compound  symmetry  functional  colour CIELAB (L*)  colour CIELAB (a*)  colour CIELAB (b*)  colour CIELAB (C*)
Ga2 Ni6 Sc3  Im-3m  r2SCAN meta-GGA  84  4  3  5
Ir1 Ni1 Pt6  I4/mmm  r2SCAN meta-GGA  89  0.00  2  3
Al1 Mg1  Pmma  r2SCAN meta-GGA  94  0.00  0.00  1
Ca1 La2 Sr1 Te4  P2/m  r²SCAN+rVV10  43  5  -16  17
Ge3 Pt4 Sc1 Sr2  P-4m2  r2SCAN meta-GGA  72  -1  2  2
Pd5Pt6In  Immm  r2SCAN meta-GGA  87  1  4  4
Al3 Cu2 Ni1 Y2 Zr1  Amm2  r2SCAN meta-GGA  77  1  0.00  1
Al1 Fe6 Hf5  Immm  r2SCAN meta-GGA  77  0.00  -1  1